Compound	Symmetry	Method	Adsorption energy of whole O2 in r2SCAN [eV]
V$_{3}$PdCu (001) surface	I4mm	r2SCAN meta-GGA	-0.97